Computed values

| Crystal | Symmetry | Method | Remark | Excess enthalpy over a mechanical mixture of I-4 VHf2NbO8 and I-4 VZr2NbO8 [meV/atom] |
|---|---|---|---|---|
| VHfZrNbO8 | I-4 | DFT-r2SCAN | doubtful: the cell and its end members may not have kept one structure | 0.749 |